Q: What does r2SCAN+rVV10 give for BaEr2Nb2O12Sr3 (Cm, monoclinic)?
A: The change of the mean refractive index with pressure is 0.78 10⁻³ per GPa, the largest stress-optic coefficient is 7.70 per TPa, the largest acousto-optic figure of merit for longitudinal sound is 0.46 10⁻¹⁵ s³/kg and the largest Brillouin figure n⁷p²/ρv is 37.2 10⁻⁹ m² s/kg.

Task: estimate the r2SCAN+rVV10 result for BaCl6Cs2Pb (P2_1/c, monoclinic).
Answer: change of the mean refractive index with pressure 28.56 10⁻³ per GPa, largest acousto-optic figure of merit for longitudinal sound 38.67 10⁻¹⁵ s³/kg and largest Brillouin figure n⁷p²/ρv 329 10⁻⁹ m² s/kg

Q: What does r2SCAN+rVV10 give for CsGaTe2 (C2/c, monoclinic)?
A: The change of the mean refractive index with pressure is 113.40 10⁻³ per GPa, the largest stress-optic coefficient is 80.2 per TPa, the largest acousto-optic figure of merit for longitudinal sound is 552.49 10⁻¹⁵ s³/kg and the largest Brillouin figure n⁷p²/ρv is 3006.4 10⁻⁹ m² s/kg.

Q: What does r2SCAN+rVV10 give for LiBiCl4 (I41/a)?
A: The change of the mean refractive index with pressure is 10.30 10⁻³ per GPa, the largest acousto-optic figure of merit for longitudinal sound is 13.17 10⁻¹⁵ s³/kg and the largest Brillouin figure n⁷p²/ρv is 268.9 10⁻⁹ m² s/kg.